Computed values

At the ωB97X-D3(BJ) level, the bimolecular oxidative-addition reaction between Co(CO)3(g) and Si2H6(g) producing Co(SiH3)2(CO)3(g) shows a Hirshfeld charge of Co in the first reactant of 0.06 e, a bond length r(Si–Si) for the reacting bond of reactant 2 of 2.33 angstrom, a Mayer bond order of the reactive silicon–silicon bond in reactant 2 of 0.95 and a Hirshfeld partial charge on Si at the reaction site of the second reactant of 0.2 e. According to ωB97X-D3(BJ), the bimolecular oxidative-addition reaction between Co(CO)2(NO)(g) and CH4(g) producing CoH(CH3)(CO)2(NO)(g) (remark: spin-contaminated) has a Hirshfeld charge of Co in the first reactant of 0.10 e. According to ωB97X-D3(BJ), the gas-phase reaction CoCp(CO) + Si(CH3)(OSiH3)3 → Co(Si(OSiH3)3)(CH3)Cp(CO) (second reactant: a molecular model of a methyl; surface modeled: a low-k organosilicate) has a Hirshfeld charge of Co in the first reactant of 0.15 e, a length of the silicon–carbon bond that reacts in the second reactant of 1.84 angstrom, a Mayer bond order (MBO) of the reactive Si–C bond in the second reactant of 1.22 and a Hirshfeld partial charge on Si at the reaction site of the second reactant of 0.57 e. At the ωB97X-D3(BJ) level, the gas-phase reaction CoCp(CO) + SiH(OSiH3)3 → CoH(Si(OSiH3)3)Cp(CO) (second reactant: a molecular model of a hydride; surface modeled: silica) shows a Hirshfeld charge of Co in the first reactant of 0.15 e, a length of the hydrogen–silicon bond that reacts in the second reactant of 1.47 angstrom and a Mayer bond order (MBO) of the reactive H–Si bond in the second reactant of 0.97. According to ωB97X-D3(BJ), the gas-phase oxidative addition Co(CO)3 + CH3CH2I → Co(C2H5)I(CO)3 has a Hirshfeld charge of Co in the first reactant of 0.06 e, a length of the carbon–iodine bond that reacts in the second reactant of 2.13 angstrom, a Mayer bond order (MBO) of the reactive C–I bond in the second reactant of 1.03 and a Hirshfeld partial charge on C at the reaction site of the second reactant of -0.08 e.